DFT results

Q: What does HSE06 on r²SCAN geometries give for an O atom (bonded to 2 In, 1 Ga and 1 Zn; 2.06 Å from the defect) at an O vacancy holding one H (charge -1; as H on metal; the missing O was bonded to 2 In, 1 Ga and 1 Zn; nearest metals In at 1.6 Å, In at 2.0 Å, Zn at 2.2 Å, Ga at 3.3 Å and Ga at 3.4 Å) in a-InGaZnO4 (remark: such values missed their lab check; a learned potential made the glass; metals trap two of the electrons, and in HSE06 such forms are almost never as stable as charge +1)?
A: The quadrupole coupling C_Q of ¹⁷O is 1.95 MHz.